Q: What does DFT (PBEsol) give for VS₂ (Pa-3, cubic) (cell parameters taken from MnS₂)?
A: The near-Fermi-level density of states (DOS, window half-width ≈ 0.4 eV) is 0.922 states/eV per atom, the electron spin polarization in an energy window around EF is 40.82 % and the largest local spin magnetic moment μ_spin is 1.165 Bohr magnetons.

Task: estimate the r²SCAN+SOC result for Pd₃TeSe (R3, rhombohedral).
Answer: near-Fermi-level density of states (DOS, window half-width ≈ 0.4 eV) 0.369 states/eV per atom and enthalpy of mixing ΔH_mix from the R32 end members Pd₃Te₂ and Pd₃Se₂ -1.748 meV atom⁻¹

Task: estimate the DFT-LDA result for Zr₂C (C2/m, monoclinic).
Answer: near-Fermi-level density of states (DOS, window half-width ≈ 0.4 eV) 0.599 states/eV per atom

Q: What does r2SCAN meta-GGA give for AgZn₂Al₃ (P2/m, monoclinic)?
A: The near-Fermi-level density of states (DOS, window half-width ≈ 0.4 eV) is 0.297 states/eV per atom and the ω_max(Γ) of the simulation cell is 314.7 cm-1.